formula & space group & theory & result \\
\hline
cubic FrLiMoO4 & F-43m, #216 & HSE06 & calculated minimum direct band gap 5.94 eV; bandgap calculated with spin–orbit coupling (SOC) 5.94 eV \\
monoclinic Ba2CuMgV2F14 & C2/c, #15 & HSE06 & calculated minimum direct band gap 3.19 eV \\